We ran PET-MAD, by heating in classical dynamics on Sr2LaSbO6 (P21/c, no. 14) (temperature: 1600) and found that its lowest temperature at which the thermally averaged structure changes symmetry on heating in MD with a foundation-model potential is 1100 K.

We ran PET-OMat, by heating in classical dynamics on Ca4Mn2O7 (Cmce, no. 64) (temperature: 1600) and found that its lowest temperature at which the thermally averaged structure changes symmetry on heating in MD with a foundation-model potential is 1150 K.

When high-temperature Ru2Ge3 (temperature: 1600) is calculated with PET-MAD, by heating in classical dynamics, the lowest temperature at which the thermally averaged structure changes symmetry on heating in MD with a foundation-model potential is 350 K.